Compound  System  Theory  Remark  Atoms-in-molecules (AIM) charge on Ru in the ground state [e]  q_Bader(Ru) with the core hole (hole charge included) [e]
clean (0001) surface of ruthenium  surface Ru atom (bonded to 9 Ru, and to C of the adsorbate; 0.1 Å above the adsorbate-free surface's top heavy atom; one of 2 alike) beside the adsorbed product of the step Co(C5H5)(CO)* → Co(C5H5)* + CO* (earlier: CoCp(CO)2 dissociates at its bond to CO), adsorption density 0.99 nm⁻²  r2SCAN on r2SCAN+rVV10 geometries  not fully relaxed in its magnetic state; may be in another magnetic state; the product may have lower forms  0.07  -0.23